{"compound": "tetragonal PbClF(001) on top of cubic BaS(100)", "method": "r2SCAN+rVV10", "ideal work of separation (W_sep) [J/m^2]": 0.356, "minimum distance across the interface d_min [Å]": 2.71, "interface dipole potential [eV]": 1.42}
{"compound": "α-W(110) on top of trigonal Pr₂O₂S(0001)", "method": "r2SCAN+rVV10", "remark": "this method failed a lab check: work of separation", "ideal work of separation (W_sep) [J/m^2]": 1.76}
{"compound": "orthorhombic SrZrO₃(010) on top of tetragonal BaSrTi₂O₆(110) [perovskite (100)]", "method": "r2SCAN+rVV10", "ideal work of separation (W_sep) [J/m^2]": 3.08, "minimum distance across the interface d_min [Å]": 1.94, "interface dipole potential [eV]": -2.82}
{"compound": "trigonal MgI₂(0001) on top of orthorhombic Rb₂PtS₂(011)", "method": "r2SCAN+rVV10", "ideal work of separation (W_sep) [J/m^2]": 0.215, "minimum distance across the interface d_min [Å]": 3.59, "interface dipole potential [eV]": 0.214}
{"compound": "film of TiO₂(110) (P4₂/mnm) on hexagonal Si₃N₄(112̄0)", "method": "r2SCAN+rVV10 with HSE06 band edges", "valence band offset of TiO₂ with respect to Si₃N₄ [eV]": 0.511, "conduction band offset of TiO₂ with respect to Si₃N₄ [eV]": -1.91}
{"compound": "Pm-3m FeCo(110) on Pnma GdScO3(100), fit 2", "method": "r2SCAN+rVV10", "minimum distance across the interface d_min [Å]": 2.12, "interface dipole potential [eV]": 2.13}
{"compound": "cubic ZrRu(110) contact on cubic SrTiO₃(110)", "method": "r2SCAN+rVV10 with HSE06 band edges", "remark": "this method failed a lab check: a barrier's change between two metals on one substrate", "electron injection barrier [eV]": 0.101, "hole injection barrier [eV]": 3.23}
{"compound": "film of trigonal MgI₂(0001) on rhombohedral Sb₂Te₂Se(0001)", "method": "r2SCAN+rVV10 with HSE06 band edges", "valence band offset of MgI₂ with respect to Sb₂Te₂Se [eV]": -2.08, "conduction band offset of MgI₂ with respect to Sb₂Te₂Se [eV]": 1.85}
{"compound": "Ge/Si0.4375Ge0.5625 on Si0.1875Ge0.8125(001)", "method": "HSE06 + SOC", "conduction band offset of Si₀.₄₃₇₅Ge₀.₅₆₂₅ with respect to Ge [eV]": -0.240, "valence band offset of Ge with respect to Si₀.₄₃₇₅Ge₀.₅₆₂₅ [eV]": 0.350, "calculated band gap Eg of Ge [eV]": 0.710, "calculated band gap Eg of Si₀.₄₃₇₅Ge₀.₅₆₂₅ [eV]": 0.819}
{"compound": "SnInPt₃", "space_group": "R3̄m, no. 166", "system": "partner: GaN(10-10)", "method": "PBEsol with HSE06's edges", "electron Schottky barrier ΦBn at the interface with GaN(101̄0) from PBEsol using HSE06 band edges [eV]": 1.68, "p-type Schottky barrier height on GaN(101̄0) (PBEsol with HSE06 band edges) [eV]": 1.52}
{"compound": "Sc6In2O", "space_group": "Fm-3m", "system": "(311) surface", "method": "r2SCAN meta-GGA", "γ_surf [J/m^2]": 1.38}
{"compound": "film of tetragonal MgF₂(100) on rhombohedral AlF₃(011̄2)", "method": "r2SCAN+rVV10 with HSE06 band edges", "valence band offset of MgF₂ with respect to AlF₃ [eV]": -0.256, "conduction band offset of MgF₂ with respect to AlF₃ [eV]": -1.37}